Computed values

compound & space group & system & lab value & functional & remark & calculated bandgap [eV] \\
\hline
triclinic C$_6$H$_{12}$O$_6$Re$_2$S$_2$ & P-1, No. 2 & pressure: 4 GPa & - & DD-PBE0 & - & 3.92 \\
rhombohedral GaIn$_7$P$_5$Sb$_3$ & R3m, No. 160 & - & - & vdW-DF & - & 0.00 \\
HfH2Se2 & C2/m & - & - & LDA & - & 0.46 \\
Ba2GeSe4 & P21/m & +1% biaxial strain in the (100) plane & - & HSE06 & - & 2.49 \\
cubic CoRb$_3$H$_6$ & Fm-3m, No. 225 & pressure: 3 GPa & - & HSEsol & - & 4.54 \\
tetragonal carbon ditelluride (CTe$_2$) & P4$_2$/mnm, No. 136 & pressure: 2 GPa & - & B3LYP & - & 0.88 \\
triclinic C$_{28}$H$_{30}$O$_2$S$_2$ & P-1, No. 2 & pressure: 2 GPa & - & HSE06+D3(BJ) & - & 1.23 \\
rhombohedral Ga$_2$Bi$_2$BaO$_7$ & R32, No. 155 & - & - & HSE06 & - & 4.52 \\
stannite-type ZnCu$_2$SiTe$_4$ & - & biaxially strained by +3% in the (110) plane & unstrained ZnCu2SiTe4 (stannite, I-42m): band gap 1.47 eV (300 K, direct) & r2SCAN & doubtful: the gap is so narrow that the bands may be crossed or inverted & 0.11 \\
triclinic In$_4$Au$_5$AgSb$_4$ & P-1, No. 2 & - & - & r2SCAN & - & 0.00 \\
tetragonal Hf$_3$Pb$_4$O$_{10}$ & I4/mmm, No. 139 & in the unit cell of Ba$_4$Hf$_3$O$_{10}$ & - & HSE06 & - & 3.13 \\
orthorhombic LaPS & Pnma, No. 62 & uniaxial [100] strain of +1.5% & - & r2SCANh & - & 0.88 \\
monoclinic AsOF & P2$_1$, No. 4 & starting from the P1 structure & - & HSE06+D3(BJ) & - & 5.32 \\
monoclinic Ga$_2$Si$_2$O$_7$ & C2/m, No. 12 & - & - & r2SCAN & - & 4.49 \\
2H-tungsten disulfide & - & +3.6% shear deformation between [1-100] and [0001] & unstrained WS2 (2H, P63/mmc): band gap 1.4 eV (bulk, indirect) & r2SCAN+D3(BJ) & - & 1.11 \\
rhombohedral Cu$_2$NiBa & R3m, No. 160 & (0001) in-plane biaxial strain of +2%, no out-of-plane cell relaxation & - & HSE06 & - & 0.00 \\
Cr4SiN3 & P63/mmc & on the lattice of Cr4AlN3 & - & HSE06 & - & 0.00 \\
P3-type VNaS$_2$ & - & uniaxial [11-20] strain of +1% & - & r2SCAN & not the ground state & 0.00 \\
tetragonal xenon dibromide (XeBr$_2$) & I4/mmm, No. 139 & - & - & HSE06+D3 & - & 3.42 \\
monoclinic Mo$_3$Ti$_5$C$_2$N$_2$ & C2, No. 5 & +4.5% shear deformation between [100] and [010] & - & PBEsol & - & 0.00 \\
monoclinic Sn$_2$Cd$_2$PSb$_3$ & C2, No. 5 & biaxially strained by -1.2% in the (001) plane & - & HSE06 & - & 0.30 \\
KAg3ZrSe2S2 & Cmm2 & +3% biaxial strain in the (001) plane & - & HSE06 & - & 2.14 \\
ZnSe & P63mc & -0.8% uniaxial strain along [11-20] & unstrained ZnSe (sphalerite, F-43m): band gap 2.58 eV (at Γ) & HSE06 & - & 2.49 \\
hexagonal In$_4$AuPd$_7$ & P-6m2, No. 187 & in the unit cell of Ni$_7$AuIn$_4$ & - & AM05 & - & 0.00 \\
In3Al2N2P3 & R3m & - & - & HSE06 & - & 0.00 \\
trigonal Bi$_2$PbO$_6$ & P-31m, No. 162 & pressure: 7.5 GPa & Bi2PbO6 (PbSb2O6 type, P-31m) at ambient pressure: band gap 1.92 eV & HSE06@PBE & - & 0.69 \\
C4H12CuN2O4 & P21/c & at 0.5 GPa & - & HSE06+D3 & - & 3.90 \\
trigonal MoW$_2$Se$_2$Te$_4$ & P3m1, No. 156 & - & - & HISS & - & 0.60 \\
monoclinic NiLi$_2$Br$_5$ & Cm, No. 8 & biaxially strained by -1.6% in the (010) plane & - & HSE12 & - & 1.10 \\
orthorhombic Zr$_2$TiN & Immm, No. 71 & - & - & LDA & - & 0.00 \\
orthorhombic B$_3$P$_2$As & Pmm2, No. 25 & - & - & evGW@r2SCAN & - & 1.99 \\
tetragonal AlCuSiTe$_4$ & I-4, No. 82 & (001) in-plane biaxial strain of -3%, no out-of-plane cell relaxation & - & M06-HF & - & 5.99 \\